Calculated properties

We ran MACE-MPA-0+D3(BJ) (machine-learned potential) on the (010) surface of Si2N2O in Cmc21 (5.5 Å film) and found that its surface energy is 2.2 J/m2.